Computed values

| formula | space group | case | theory | remark | result |
|---|---|---|---|---|---|
| Ni₂Pd₂GeSi | No. 99 | - | rSCAN | - | density of states within about 0.2 eV of the Fermi level 0.148 states/eV per atom |
| LaAu₄Al₃ intermetallic | No. 123 | cell parameters taken from LaAu₄Ga₃ | LDA | doubtful | density of states within about 0.2 eV of the Fermi level 0.529 states/eV per atom |
| Cu3As | Pm-3n | - | MS-PBEl | doubtful | density of states within about 0.2 eV of the Fermi level 0.295 states/eV per atom |
| Ni₂Cu₃Au₃ intermetallic | No. 10 | - | GGA-PBEsol | - | density of states within about 0.2 eV of the Fermi level 0.604 states/eV per atom; spin polarisation near the Fermi level -16.98 %; largest spin moment on one atom 0.190 μB |